Calculated properties

Task: estimate the DFT-LDA result for P substituting for Ge (site 5 of 5) in Ge5Si3C6 (space group Cm) (1 in 20) (remark: doubtful: it includes the strain energy of another functional's geometry).
Answer: ΔE$_{sub}$ 0.23 eV